Calculated properties

We ran DFT-r2SCAN on Sr₂ZnIn₂ (No. 12) and found that its density of states N(E) averaged over approximately E_F ± 0.4 eV is 0.620 states/eV per atom.
When Pd₅Ag₂CuAuSn₃ (No. 8) is calculated with DFT-HSE06 (remark: doubtful: it includes the strain energy of another functional's geometry), the enthalpy of formation is -0.41 eV atom⁻¹.
When a 2D slab of PtSSe (No. 164) (1 ML) is calculated with rVV10, the energy of cleavage is 0.49 J/m2.
When Ca₂Nb₄Ir₃Pt (No. 38) is calculated with DFT-PBEsol, the bulk elastic modulus is 153 GPa.
When Mg₃Y₃Hg₃TlIn₂ (No. 44) is calculated with DFT (LDA), the density of states N(E) averaged over approximately E_F ± 0.4 eV is 0.330 states/eV per atom.
When Sn₂Ge₃SeTe₄(100) surface (No. 44) (8.4 Å thick film) is calculated with HSE12s, the electron affinity (EA) is 4.14 eV.
We ran DFT-HSE06 on Zr₂CoSi₂(010) surface (No. 12) (3.8 Å thick film) (remark: doubtful: it includes the strain energy of another functional's geometry) and found that its E_surf is 2.53 J/m2.
We ran N12 on Sr substituting for K in KHgC2N2I (Cmcm) (1 in 6) (remark: doubtful: it includes the strain energy of another functional's geometry) and found that its ΔE_sub is -0.24 eV.
We ran DFT-r2SCAN on a neutral S vacancy in Sc3S2 (R-3m) (35-atom cell) and found that its density of states N(E) averaged over approximately E_F ± 0.4 eV is 0.778 states/eV per atom.
When CoCu₃(010) surface (No. 12) (4.9 Å thick film) is calculated with DFT-HSE06, the magnetic moment per atom is 0.50 Bohr magnetons per atom.
When Cr substituting for Si in MgSiO3 post-perovskite (Cmcm) (1 in 12) is calculated with DFT-r2SCAN, the calculated energy of the lowest unoccupied state relative to the highest occupied state is 0.846 eV.
When Li₃SbNi₂O₆(010) surface (No. 12) (13.4 Å thick film) is calculated with r²SCAN+rVV10, the electron affinity (EA) is 3.55 eV.
When Hf₂TaNi(110) surface (No. 123) (11.0 Å thick film) is calculated with DFT-r2SCAN, the density of states N(E) averaged over approximately E_F ± 0.2 eV is 0.931 states/eV per atom.
When a N dopant on a S site (site 4 of 5) in Sn₃PtS₇Se (No. 8) (site fraction 1/14) is calculated with DFT-r2SCAN, the lattice parameter a is 12.47 Å, the lattice parameter b is 7.452 Å, the cell parameter along the c axis is 7.197 Å, the avg. dopant–NN distance (3 neighbors) is 2.159 Å and the change in cell volume per atom is -1.721 %.
We ran HISS on a neutral C interstitial in CaBi (P4/mmm) (32-atom cell) (remark: doubtful) and found that its density of states N(E) averaged over approximately E_F ± 0.4 eV is 0.276 states/eV per atom.
We ran DFT-PBEsol on a film, in (010) orientation, of AlCu (thickness ≈ 8 Å, indices referred to the ordered cell, Sn substituted for the outermost Al) and found that its average nearest-neighbor distance is 2.479 Å, its vertical distance between the top and bottom atoms is 6.822 Å and its substituent–host nearest-neighbor distance in the film is 2.542 Å.
We ran PBEsol+DMFT on delafossite PdCoO₂ and found that its largest local d moment surviving at long times in the paramagnet is 0.094 Bohr magnetons and its max. d-shell μ_inst is 1.029 Bohr magnetons.
We ran DFT-HSE06 on a Se dopant on a S site (3-fold site) in AgAuS₂ (No. 14) (dopant: Se, 3.12%) and found that its calculated widest band gap in the vicinity of the Fermi level is 1.127 eV and its calculated energy of the lowest unoccupied state relative to the highest occupied state is 1.127 eV.
We ran vdW-DF on neutral C in an interstitial position in Sr₂MgIn₇ (No. 115) (30-site supercell, all Δμ = 0 relative to the elemental phases) (remark: doubtful: it includes the strain energy of another functional's geometry) and found that its defect formation enthalpy ΔH_f is 3.23 eV.
When Ba₃P₂O₂Se₆ (No. 164) is calculated with DFT-PBEsol, the calculated bandgap is 0.78 eV.
When TaNi₆Ga (No. 123) is calculated with DFT-r2SCAN, the average volume per atom is 11.5 A^3/atom.
When Cu₂ZrS₃(001) surface (No. 12) (6.4 Å thick film) is calculated with BEEF-vdW, the electron affinity (EA) is 4.19 eV.
When Ti₃Ni₅ (No. 123) is calculated with DFT-PBEsol (remark: without LO-TO splitting), the highest Γ-point phonon frequency is 308 cm^-1.
We ran SevenNet-l3i5 (machine-learned potential) on In₈Sn(001) surface (No. 139) (7.5 Å thick film) and found that its E_surf is 0.25 J/m2.